At the r²SCAN+rVV10 level, trigonal CdAt (space group P-3m1, #164) shows an exfoliation energy of 13.2 meV/Å^2, a layer exfoliation energy (ΔE_exf) of 55 meV/atom and an exfoliation energy from a more stable stacking of 13.6 meV/Å^2. According to DFT (r2SCAN), the (10-10) surface plane of hexagonal CrNb3S6 (space group P6_322, #182) (terminated by a half-occupied layer of Nb2S4 over CrNb2S4) has an isotropic part of the surface stress tensor (positive for tension) of 0.1 N/m. At the hybrid DFT (HSE06) level, the (210) surface of Sr3NF3 (space group Pm-3m) (ending in SrF2 over Sr2NF, from the bulk band edges) shows a CBM depth below vacuum of 0.5 eV. According to DFT (r2SCAN), the (001) surface of V12CoAl3 (space group Pmmm) (ending in half a plane of V over V2Al and, on the other side, ending in half a plane of V over V2Al and V) has an avg. surface energy γ_s of 2.39 J m-2 and a mean tensile surface stress averaged over in-plane directions of 1.2 N/m. According to r²SCAN+rVV10 with HSE06 band edges, an antimony-for-tellurium substitution in antifluorite K2Te has a (0/+) donor level above the valence band of 0.57 eV, a (0/+) donor level below the conduction band of 2.42 eV, a (-/0) acceptor level above the valence band of 1.96 eV and a (-/0) acceptor level below the conduction band of 1.04 eV. At the r²SCAN+U level, the (001) surface plane of inverse spinel NiGa2O4 (space group Imma, #74) (terminated by a half-occupied layer of Ga2O4 over Ga) shows a calculated surface bandgap E_g of 1.89 eV. At the DFT (r2SCAN) level, Na migration by the interstitial mechanism in Sc2O3 (bixbyite, charge +1) (remark: this method missed its lab check) shows an activation energy for 3D migration of 1.57 eV. At the hybrid DFT (HSE06) level, Sb on Te's site in wurtzite MgTe (space group P63mc) (remark: further charges may be stable) shows a (+/3+) transition level above the valence band of 0.27 eV, a (+/3+) transition level below the conduction band of 3.11 eV, a (0/+) donor level above the valence band of 0.75 eV, a (0/+) donor level below the conduction band of 2.63 eV, a (-/0) acceptor level above the valence band of 1.11 eV and a (-/0) acceptor level below the conduction band of 2.27 eV.